| Compound | Space group | System | Method | Remark | Result |
|---|---|---|---|---|---|
| Ba2ZrTiO6 | Pmm2 | +0.75% shear strain between [001] and [100] | rigid-ion Morse (force field) | doubtful | E(ε) − E(0) 0.239 meV per atom; tangential stress 0.735 GPa |
| Al₂InSc₃N₆ | Cm, #8 | +1.5% biaxial strain in the (001) plane, other dimensions held | SevenNet-l3i5 (machine-learned potential) | - | E(ε) − E(0) 6.925 meV per atom; ⟨σ_∥⟩ (tension positive) 6.660 GPa |
| AlKTe₂ | I4/mcm, #140 | +2% biaxial strain in the (001) plane, other dimensions held | DFT-PBEsol | - | E(ε) − E(0) 3.384 meV per atom; ⟨σ_∥⟩ (tension positive) 0.842 GPa |
| Gd₂O₂Se (gadolinium oxyselenide) | P3̄m1, #164 | -1.2% uniaxial strain along [0001] | MACE-MPA-0 (machine-learned potential) | - | E(ε) − E(0) 1.131 meV per atom; uniaxial stress (tension positive) -1.655 GPa |
| CuSr₂O₂I₂ | I4/mmm, #139 | -0.8% uniaxial strain along [110] | DFT (LDA) | - | E(ε) − E(0) 0.536 meV per atom; uniaxial stress (tension positive) -1.012 GPa |
| Cs2LiGaH4F2 | C2/m | +2% uniaxial strain along [001] | DFT (LDA) | - | E(ε) − E(0) 1.263 meV per atom; uniaxial stress (tension positive) 1.341 GPa |
| In₂SSe₂ | P3̄m1, #164 | -2% biaxial strain in the (0001) plane | PBE+D3(BJ) | - | E(ε) − E(0) 6.962 meV per atom; ⟨σ_∥⟩ (tension positive) -2.314 GPa |
| Al₂AsSb | R3m, #160 | +4.5% shear strain between [1-100] and [0001] | PET-OMAD-S (machine-learned potential) | - | E(ε) − E(0) 4.359 meV per atom; tangential stress 1.188 GPa |
| TiGeSi | F222 | -3% uniaxial strain along [001] | DFT-PBE | doubtful | E(ε) − E(0) 15.13 meV per atom |
| Ti₃ZrO₈ | C2/m, #12 | +2% biaxial strain in the (001) plane, other dimensions held | rigid-ion Morse (force field) | - | E(ε) − E(0) 14.26 meV per atom; ⟨σ_∥⟩ (tension positive) 9.906 GPa |
| In7AlN8 | Pm | -0.5% biaxial strain in the (001) plane | DFT-PBE | - | E(ε) − E(0) 0.682 meV per atom; ⟨σ_∥⟩ (tension positive) -1.283 GPa |
| VIn₂PO₈ | Amm2, #38 | +3.6% biaxial strain in the (001) plane | rev-vdW-DF2 | - | E(ε) − E(0) 19.20 meV per atom; ⟨σ_∥⟩ (tension positive) 6.233 GPa |
| Pt4Au3 | R3m | +2% uniaxial strain along [0001] | DFT (LDA) | doubtful | E(ε) − E(0) 3.188 meV per atom |
| MnZn3 | P4/mmm | +1.5% biaxial strain in the (100) plane | PET-OMat-S (machine-learned potential) | doubtful | E(ε) − E(0) 2.746 meV per atom; ⟨σ_∥⟩ (tension positive) 2.075 GPa |
| PtNi3Al4 | P4/mmm | +2% biaxial strain in the (100) plane, other dimensions held | PET-OMat-S (machine-learned potential) | - | E(ε) − E(0) 10.24 meV per atom; ⟨σ_∥⟩ (tension positive) 6.138 GPa |
| Li4CaCdGe2 | R-3m | +2% biaxial strain in the (0001) plane, other dimensions held | SevenNet-0 (machine-learned potential) | - | E(ε) − E(0) 3.747 meV per atom; ⟨σ_∥⟩ (tension positive) 1.552 GPa |
| Bi₂LaLiO₇ | I4̄m2, #119 | +3.6% shear strain between [100] and [001] | DFT-PBE | - | E(ε) − E(0) 1.299 meV per atom; tangential stress 0.716 GPa |
| CrOCl (chromium(III) oxychloride) | - | atomically thin sheet, +2.4% biaxial strain in its plane | PET-OMat-S (machine-learned potential) | - | E(ε) − E(0) 12.25 meV per atom; mean normal membrane stress (tension positive) 3.638 N/m |
| ZnMgO₂ | P3m1, #156 | +2% biaxial strain in the (0001) plane | PET-OMat-S (machine-learned potential) | - | E(ε) − E(0) 5.622 meV per atom; ⟨σ_∥⟩ (tension positive) 3.510 GPa |
| MoTe2 | - | sheet, -1% biaxial strain in its plane | Stillinger-Weber (force field) | - | E(ε) − E(0) 2.419 meV per atom; mean normal membrane stress (tension positive) -1.088 N/m |
| Zn₃MgO₄ | P4̄3m, #215 | -1.5% uniaxial strain along [001] | DFT-PBE | - | E(ε) − E(0) 0.511 meV per atom; uniaxial stress (tension positive) -0.818 GPa |
| Ga₂TeSe | R3m, #160 | +2.25% uniaxial strain along [1-100], other dimensions held | PBE+D3(BJ) | - | E(ε) − E(0) 3.297 meV per atom; uniaxial stress (tension positive) 1.694 GPa |
| Ga2PSb | P-4m2 | +1.5% biaxial strain in the (001) plane, other dimensions held | PBE+D4 | - | E(ε) − E(0) 4.856 meV per atom; ⟨σ_∥⟩ (tension positive) 2.027 GPa |
| HfTiS4 | P-3m1 | +2.4% uniaxial strain along [0001] | PBE+D3(BJ) | - | E(ε) − E(0) 1.265 meV per atom; uniaxial stress (tension positive) 0.992 GPa |